Simulation summary

NbAlCN (space group P6̄m2) was studied in GGA-PBEsol, where its ΔHf equals -0.68 eV atom⁻¹. Sn4O4TeS3 (space group I4mm) was studied in rev-vdW-DF2, where its ΔHf equals -0.82 eV atom⁻¹. CaRuO4 (space group I41/amd) was studied in r²SCAN, where its ΔHf equals -1.80 eV atom⁻¹. ZnPb4S4Se (space group P1) was studied in r²SCAN, where its ΔHf equals -0.66 eV atom⁻¹. Within RPA@r2SCAN, AlNiPdHf (space group P6̄m2) is found to have a ΔHf of -0.69 eV atom⁻¹. TaPd2Al (space group P63/mmc) was studied in r2SCAN+rVV10 (remark: doubtful: it includes the strain energy of another functional's geometry), where its ΔHf equals -0.47 eV atom⁻¹. ZnLi₃Ir₈Ge₄ (space group I4/mmm) was studied in PET-OMAD-S (machine-learned potential), where its ΔHf equals -0.24 eV atom⁻¹. HHgOF (space group Pmn2₁) was studied in HSE, where its ΔHf equals -1.04 eV atom⁻¹.